{"compound": "FrRb3Te2", "space_group": "P-4m2, #115", "method": "GGA-PBEsol", "static relative permittivity": 6}
{"compound": "SrCa2O3", "space_group": "P-3m1", "method": "r²SCAN", "static relative permittivity": 15}